Simulation summary

IrCo3Ni (R3m), (11-20) surface, 6.4 Å film by r2SCAN meta-GGA -> calculated band-gap energy 0.00 eV
NbIr (P4/mmm), Re substituting for Ir, 1 in 16 by MACE-MPA-0 (machine-learned potential) -> substitutional energy 1.37 eV
GeCr2VSe6 (R3), Bi substituting for Ge, 1 in 4 by MACE-MPA-0 (machine-learned potential) -> substitutional energy 0.12 eV
CdHfF6 (Fm-3m, no. 225) by HISS+SOC -> calculated band-gap energy 9.00 eV
Hf3Ir2Au3 (P-62m, no. 189) by r2SCAN meta-GGA (remark: doubtful) -> mean density of states in a window of roughly ±0.4 eV centred on EF 0.453 states/eV per atom
Sb3Se4 (C2/m) by BEEF-vdW -> formation energy per atom -0.18 eV per atom
(110) Pb3SSeTe surface (P21/m, no. 11), 7.7 Å slab by r2SCAN+rVV10 (remark: doubtful: it includes the strain energy of another functional's geometry) -> surface energy σ 0.34 J m-2
CdZn5S6 (Cm, no. 8), v(Zn)⁰ (site 4 of 5), supercell size: 24 atoms by vdW-DF-C09 (remark: doubtful: the moment doesn't fit the electron count, so bands are partly filled on this k-mesh) -> M_tot per cell 1.492 μB, maximum spin magnetic moment on a single atom 0.347 μB
AlB2-type YB2, Sb(Y), 1 in every 18 substituted by GGA-PBEsol -> substitutional energy 2.94 eV
NbW2AlN4 (P3m1, no. 156) by HSE06 hybrid DFT -> calculated band-gap energy 0.00 eV
(110) RbTlO surface (C2/m, no. 12), 10.6 Å slab by WC -> electron affinity χ 1.17 eV
SrCaZr2O6 (Pmn21) by GGA-PBEsol -> strong-absorption edge at α = 10 × 10⁴ cm⁻¹ 4.310 eV, R(589 nm) 15.04 %, optical constant n at 589 nm 2.267, optical extinction coefficient at a wavelength of 589 nm 0.000, optical constant n at 193 nm 2.177, optical extinction coefficient at a wavelength of 193 nm 1.542
ZnBF5 (C2/c, no. 15), Cd(Zn), 1 in every 4 substituted by HSE06 hybrid DFT -> calculated largest spacing between adjacent energy levels near the Fermi level 7.447 eV, calculated energy gap between occupied and unoccupied states 7.447 eV
V3CrMn (C2/c), Re substituting for Mn, 1 in 6 by DFT-LDA (remark: doubtful: it includes the strain energy of another functional's geometry) -> substitutional energy -0.01 eV
AlB2-type ZrB2 (P6/mmm), Sb substituting for Zr, 1 in 8 by GGA-PBEsol -> mean density of states in a window of roughly ±0.4 eV centred on EF 0.162 states/eV per atom
Ga2AlP3 (Cc, no. 9), v(Al)⁰, supercell size: 48 atoms by WC (remark: doubtful: the moment doesn't fit the electron count, so bands are partly filled on this k-mesh) -> M_tot per cell 1.514 μB, maximum spin magnetic moment on a single atom 0.493 μB
MgZrTa2O8 (P2, no. 3) by HSE06 hybrid DFT -> calculated largest spacing between adjacent energy levels near the Fermi level 5.452 eV, calculated energy gap between occupied and unoccupied states 5.452 eV
BeZn3Se4 (I-42m, no. 121), Ga(Be), 1 in every 4 substituted by r2SCAN meta-GGA -> substitutional energy 1.92 eV
Co2Ga3Sn (Fmm2, no. 42) by BEEF-vdW (remark: doubtful: the cell and its end members may not have kept one structure) -> energy relative to the composition-weighted average of CoSn2 and CoGa2 in their I4/mcm forms 42.98 meV per atom
Mn5Ni (P-62m), Al substituting for Ni, 16.7% Al by r2SCAN meta-GGA -> mean density of states in a window of roughly ±0.4 eV centred on EF 1.168 states/eV per atom
(010) Nb3WMo6 surface (P21/m, no. 11), 4.5 Å slab by HSE12s -> mean density of states in a window of roughly ±0.2 eV centred on EF 1.105 states/eV per atom
(100) θ-Al2O3 surface (C2/m, no. 12), 5.7 Å slab by GGA-PBEsol -> ionisation energy 7.03 eV
Ga8PGeAs5Sb (P1, no. 1), small pair separation by GGA-PBEsol (remark: doubtful: the reference from which the result counts may be unsound) -> pairwise interaction energy ΔE_int (positive = repulsive) 0.049 eV
Hf5ZrN4O6 (Cm), neutral N vacancy (site 1 of 4), 32-atom cell by r2SCAN+D3(BJ)-ATM -> calculated largest spacing between adjacent energy levels near the Fermi level 1.721 eV, calculated energy gap between occupied and unoccupied states 0.000 eV